Compound	Symmetry	Case	Theory	Remark	Result
rhombohedral LaAlO3	R-3c	Fe on the Al site (Fe_Al), net spin 5 μB at charge 0 and 4 μB at charge -1	DD-r2SCAN	from an extrapolated curve; such barriers missed their lab check, and real ones can be far lower	classical capture barrier from the configuration-coordinate curves (electron capture at charge 0) 0.20 eV
NbAl3	I4/mmm	Na on the Al site (Na_Al), the lowest of the inequivalent sites	r2SCAN	not checked against measurements	solution energy (against bulk Na and bulk Al) 2.67 eV
amorphous In-Ga-O with In:Ga = 2:1	-	In atom (bonded to 5 O at 2.00 to 2.43 Å), defect-free, quenched sample 7	r2SCAN with semicore states	such values missed their lab check, which had only other elements; a learned potential made the glass	quadrupole coupling C_Q of ¹¹⁵In -306 MHz
HiPr-amd adsorbed on Al-terminated Ni2Al3(10-11)	-	HiPr-amd: N,N'-diisopropylacetamidine	r2SCAN+rVV10//rev-vdW-DF2	the same calculation in rev-vdW-DF2 missed its lab check on binding energies	harmonic free energy of adsorption at 10 Pa (200 °C) -0.81 eV; harmonic free energy of adsorption at 10 Pa (300 °C) -0.47 eV; harmonic free energy of adsorption at 10 Pa (400 °C) -0.14 eV
H-terminated Si(110) (one H per surface Si atom)	-	one impact of a neutral 25 eV Ar atom, incident along the normal, on a line that passes 1.30 Å from H 1.2 Å above the top and 1.31 Å from Si at the top, slab at 0 K, depths below the host's highest atom, negative above it	r2SCAN molecular dynamics	one trajectory, not a mean	kinetic energy of the projectile (at 42.4 fs) 11.69 eV; kinetic energy of the projectile (at 50.9 fs) 10.06 eV; kinetic energy of the projectile (at 61.2 fs) 3.65 eV; kinetic energy of the projectile (at 102.8 fs) 0.66 eV; kinetic energy of the projectile (at 207.5 fs) 0.76 eV; kinetic energy of the projectile (at 304.3 fs) 1.90 eV
amorphous In-Ga oxide (In:Ga = 1:5)	-	In atom (bonded to 6 O and 1 H; to 5 O without the defect; 2.30 Å from the defect) at interstitial H (charge -1; as H on metal; nearest metals Ga at 1.5 Å, In at 2.3 Å, Ga at 2.3 Å, Ga at 3.5 Å and Ga at 3.5 Å)	r2SCAN	such values missed their lab check, which had only other elements; a learned potential made the glass; usually not the lowest form at this charge; includes a lasting rearrangement of the glass	quadrupole coupling C_Q of ¹¹⁵In 337 MHz; field-gradient asymmetry η 0.37
wurtzite AlN co-doped with Zn (8.33% of cation sites) and Ti (8.33% of cation sites)	-	(0001) film at -2% biaxial strain, one quasi-random Al40Zn4Ti4N48 cell, uniform polarization reversal through the layered hexagonal structure	HSE06 on r2SCAN+rVV10 geometries	-	computed band gap (at the transition state) 2.41 eV
clean InP(110)	-	reaction GaCl3(g) → GaCl2* + Cl* (dissociative adsorption; GaCl2 goes to the P atom and Cl to the In atom) at two bonded surface atoms (bare In and bare P), 1.47 nm² cell	transition-state theory on HSE06-D3(BJ)//r2SCAN+rVV10	r2SCAN+rVV10 missed its lab check on barriers	log10 of the rate constant of crossing the barrier in s⁻¹ (from the adsorbed state, 400 °C) 6.7; log10 of the rate constant of crossing the barrier in s⁻¹ (from the adsorbed state, 550 °C) 7.8; log10 of the rate constant of crossing the barrier in s⁻¹ (from the adsorbed state, 700 °C) 8.6
β-Si3N4	P63/m	Mg on Si's site next to Si on N's site, charge -2, spin 1/2, on the N site with 3 Si at a mean 1.74 Å, about Cs symmetry, nucleus: N with 3 Si at 1.69 to 1.78 Å, 2.83 Å from the atom with the most spin, mean of 2 alike	r2SCAN on HSE06 geometries	in a test radical the isotropic part was over 25% off the all-electron value	isotropic ¹⁴N hyperfine coupling a 25.6 MHz; axial ¹⁴N hyperfine coupling b (A∥ = a + 2b) 3.01 MHz
HF adsorbed on the Al-terminated Al3Ti(110) surface pre-covered by 15.0 F nm⁻²	-	1.4 nm² cell	rev-vdW-DF2	the surface itself rearranges; the layer rearranges into a lower form than its reference; may include a further rebuilding of the surface	net Bader charge on the adsorbate -0.02 e; work function change on adsorption 0.38 eV; highest harmonic wavenumber of the adsorbate 3753 cm-1
cubic Sc2O3	Ia-3	N–vacancy complex (N_O–V_O), in its lowest form at each charge	DD-r2SCAN	not checked against measurements	relaxation volume (charge 0) 2.7 Å³
amorphous oxide with a metal composition of In:Ga:Zn = 3:2:1	-	O atom (bonded to 2 In and 1 Ga; 2.80 Å from the defect) at interstitial H (charge +1; as a hydroxyl; nearest metals In at 2.6 Å, In at 2.6 Å, Ga at 2.6 Å, Ga at 2.7 Å and In at 3.0 Å)	HSE06 on r2SCAN geometries	such values missed their lab check; a learned potential made the glass	quadrupole coupling C_Q of ¹⁷O 5.52 MHz